Q: What does DFT (r2SCAN) give for Ni3ZrS4 (space group Pm-3n) (remark: the magnetic order is undecided)?
A: The site magnetic moment (max.) is 0.22 Bohr magnetons, the magnetization is 0.00 T, the magnitude of the spin polarisation P at the Fermi energy is 0.0 % and the energy of the lowest non-ferromagnetic order relative to the ferromagnetic state is -3 meV per magnetic atom.

Q: What does r2SCAN+U give for Cs₇Na₅Ce₄F₂₄ (space group No. 8) (remark: the magnetic order is undecided)?
A: The site magnetic moment (max.) is 0.93 Bohr magnetons, the magnetization is 0.06 T and the energy of the lowest non-ferromagnetic order relative to the ferromagnetic state is 0.0 meV per magnetic atom.

Task: estimate the DFT (r2SCAN) result for Ba₃Tc₂O₇ (space group No. 139).
Answer: site magnetic moment (max.) 1.52 Bohr magnetons, magnetization 0.00 T and energy of the lowest non-ferromagnetic order relative to the ferromagnetic state -333 meV per magnetic atom

Q: What does DFT (r2SCAN) give for Mn₃CoAs₂ (space group No. 129)?
A: The site magnetic moment (max.) is 3.88 Bohr magnetons, the magnetization is 0.55 T, the magnitude of the spin polarisation P at the Fermi energy is 25 % and the energy of the lowest non-ferromagnetic order relative to the ferromagnetic state is -88 meV per magnetic atom.

Task: estimate the r2SCAN+U result for NaV₄O₁₀ (space group No. 33) (remark: the magnetic order is undecided).
Answer: site magnetic moment (max.) 0.71 Bohr magnetons and magnetization 0.07 T

Q: What does r2SCAN+U give for Cs3Co2O5 (space group Pm) (remark: the magnetic order is undecided)?
A: The site magnetic moment (max.) is 2.89 Bohr magnetons, the magnetization is 0.06 T and the energy of the lowest non-ferromagnetic order relative to the ferromagnetic state is -260.7 meV per magnetic atom.

Q: What does r2SCAN+U give for RbMnClF3 (space group P-62m)?
A: The site magnetic moment (max.) is 3.16 Bohr magnetons, the magnetization is 0.00 T and the energy of the lowest non-ferromagnetic order relative to the ferromagnetic state is -58 meV per magnetic atom.

Q: What does DFT (r2SCAN) give for GdHTe (space group P-6m2)?
A: The site magnetic moment (max.) is 6.91 Bohr magnetons, the magnetization is 0.00 T and the energy of the lowest non-ferromagnetic order relative to the ferromagnetic state is -6 meV per magnetic atom.

Task: estimate the DFT (PBE) result for CrMn₃P₄ (space group No. 6).
Answer: site magnetic moment (max.) 1.60 Bohr magnetons, magnetization 0.67 T, magnitude of the spin polarisation P at the Fermi energy 36 % and energy of the lowest non-ferromagnetic order relative to the ferromagnetic state 17 meV per magnetic atom

Q: What does DFT (r2SCAN) give for Gd₂Co₅B₂ (space group No. 166)?
A: The site magnetic moment (max.) is 7.36 Bohr magnetons, the magnetization is 1.13 T and the magnitude of the spin polarisation P at the Fermi energy is 58 %.

Q: What does r2SCAN+U give for potassium tetrachlorochromate(II) (space group No. 123)?
A: The site magnetic moment (max.) is 3.36 Bohr magnetons, the magnetization is 0.00 T and the energy of the lowest non-ferromagnetic order relative to the ferromagnetic state is -23 meV per magnetic atom.

Task: estimate the r2SCAN+U+rVV10 result for TlMnCl₄ (space group No. 148).
Answer: site magnetic moment (max.) 3.77 Bohr magnetons, magnetization 0.30 T and energy of the lowest non-ferromagnetic order relative to the ferromagnetic state 2 meV per magnetic atom